First-principles data

r2SCAN on HSE06 geometries gives the vacancy–P complex (V_{Si}–P_{Si}) in 4H-CSi (4H polytype, charge -2, spin 1/2, on the hexagonal site of Si and the quasi-cubic site of Si, about C1 symmetry, nucleus: C with 4 Si at 1.87 to 1.91 Å, 2.93 Å from the atom with the most spin) (remark: in a test radical the isotropic part was over 25% off the all-electron value) a ¹³C isotropic hyperfine parameter a_iso of 18.0 MHz and a ¹³C anisotropic hyperfine parameter b (A∥ = a + 2b) of 3.40 MHz.